First-principles data

V_O–H complex near the a-Al2O3/a-InGaZnO4 interface, 0.2 Å into the a-InGaZnO4 from interface 1; HSE (remark: one site in one model; a lower structure may be missing; not checked against measurements); binding energy (positive if bound) relative to a free H atom (Fermi level at the CBM of amorphous InGaZnO4) 2.79 eV
gas-phase reaction AlMe2(NHMe) → AlMe2 + NHMe; a collision-limit estimate on ωB97M-V//PBE0-D3(BJ) (remark: not checked against measurements); log10 of an upper bound on the high-pressure rate constant in s⁻¹ (200 °C) -28.9; log10 of an upper bound on the high-pressure rate constant in s⁻¹ (300 °C) -20.6; log10 of an upper bound on the high-pressure rate constant in s⁻¹ (400 °C) -14.8
CO adsorbed on α-cristobalite SiO2(101) with 4.9 F per nm², undissociated, 0.61 molecules/nm²; r2SCAN+rVV10; shortest nonbonded distance from adsorbate C to surface Si 3.64 Å; largest change in C-O bond length on adsorption -0.001 Å
F on O's site in amorphous In-Zn oxide (In:Zn = 1:3), at an O site originally bonded to Zn at 1.95 Å, Zn at 1.99 Å, Zn at 2.04 Å, In at 2.08 Å, Fermi level at the conduction band minimum, against ½F2 and ½O2; DD-PBE0 (remark: a learned potential made the glass; not checked against measurements; one site in one model; may include the glass's own relaxation); formation energy (charge +1) -0.59 eV
hydroxylated wurtzite ZnO(0001), with 5.6 bridging OH per nm²; HSE06 ΔSCF on r2SCAN+rVV10 geometries (remark: the slab has an unscreened polarization field; its calibration, in a metal, may not carry over); core-level Zn 2p3/2 binding energy (interior line, about 5 Å deep, from the vacuum level, calibrated to one measured line) 1024.06 eV
adsorbed O2 on Ru(0001) with preadsorbed O at 5.9 atoms/nm², slab cell with a surface area of 1.02 nm²; r2SCAN+rVV10//rev-vdW-DF2 (remark: the same calculation in rev-vdW-DF2 missed its lab check on clean surfaces); adsorption energy (negative if bound) -1.92 eV
bare Mo(110), Mo(C6H6)2 adsorbed on a full inhibitor layer of aniline (bound by aniline → C6H6N* + ½ H2; 2.6 per nm²), 1.54 nm² cell; transition-state theory on r2SCAN+rVV10 (remark: not checked against measurements; a structure isn't fully relaxed; with estimated vibrations); Arrhenius activation energy of molecular desorption (250 °C) 0.54 eV; log10 of the prefactor of molecular desorption in s⁻¹ (250 °C) 16.4; log10 of the rate constant of molecular desorption in s⁻¹ (150 °C) 10.0; log10 of the rate constant of molecular desorption in s⁻¹ (250 °C) 11.3; log10 of the rate constant of molecular desorption in s⁻¹ (350 °C) 12.1
reaction Co(CO)* → Co* + CO* on Co/Si-terminated CoSi(100) precovered with 9.4 SiCl per nm², slab cell with a surface area of 1.17 nm²; harmonic transition-state theory on RPBE//rev-vdW-DF2 (remark: the layer rearranges into a higher form than its reference, and a lower one may exist; the barrier may be too high, as the path starts above the reactants' lowest state); log10 of the forward rate constant in s⁻¹ (200 °C) 1.2; log10 of the forward rate constant in s⁻¹ (300 °C) 3.6; log10 of the forward rate constant in s⁻¹ (400 °C) 5.3; log10 of the backward rate constant in s⁻¹ (300 °C, per site at unit coverages) 6.7
near-interfacial V_O defect containing 2 added H atoms, a-HfO2 on a-InGa3Zn2O8, 2.5 Å into the a-InGa3Zn2O8 from interface 1; r²SCAN (remark: one site in one model; includes a wider rearrangement of the stack; a lower structure may be missing; the passivant doesn't stay bonded at the defect; not checked against measurements); passivation reaction energy (negative if exothermic) exchanging atoms with H2 molecules (Fermi level at mid-gap of amorphous InGa3Zn2O8) -3.33 eV
isolated neutral Na–Pd diatomic system, zero of energy at infinitely separated atoms, lowest electronic state obtained; scalar-relativistic LDA (remark: not checked against measurements); interaction energy (0.2 Å apart) 9313.3 eV; interaction energy (0.25 Å apart) 5717.3 eV; interaction energy (0.3 Å apart) 3734.0 eV; interaction energy (0.35 Å apart) 2579.0 eV; interaction energy (0.4 Å apart) 1854.5 eV; interaction energy (0.45 Å apart) 1346.1 eV
Si2Cl6 adsorption complex on hydroxylated rutile SnO2(110) (4.7 terminal OH/nm², 4.7 bridging OH/nm²), undissociated, 0.78 molecules/nm²; rev-vdW-DF2//r2SCAN+rVV10 (remark: not checked against measurements; depends on the slab's thickness; at best metastable, as a reacted form is lower in r2SCAN+rVV10); adsorption energy (negative if bound) -0.47 eV
(311) twin boundary in rutile TiO2; GGA-PBEsol (remark: from thin grains and few k-points, so it can be tenths of an eV off; the two grains' band edges are offset, which narrows the gap; may depend on the cell's size); theoretical band gap 2.05 eV